First-principles data

Calculations on Cu_Zn in hexagonal Mg5ZnGa2 (P6_3/mmc, #194) (1-in-6 replacement) with DFT (PBEsol) (remark: doubtful) yield a substitution energy of -0.25 eV.